Computed values

When the (11-20) face of hexagonal NbTaC<sub>2</sub> (P-6m2) (d<sub>slab</sub> = 9.1 Å) is calculated with RPBE, the mean density of states in a window of roughly ±0.2 eV centred on E<sub>F</sub> is 0.557 states/eV per atom.